Calculated properties

RPBE//r2SCAN+rVV10 predicts that the etch step (*Si)3Si• + COF2(g) → (*Si)3SiF + COF(g) (the dangling bond taking F from COF2) on F-terminated Si(111) with one F per top-layer Si atom (1.15 nm² cell) (remark: not checked against measurements) has an adsorption energy before reaction (negative if bound) of 0.09 eV, a reaction energy (from the separated reactants to the separated products) of -0.36 eV, a reaction energy (from the separated reactants to the adsorbed products, before desorption) of -0.24 eV and a desorption energy of the gaseous product of -0.12 eV.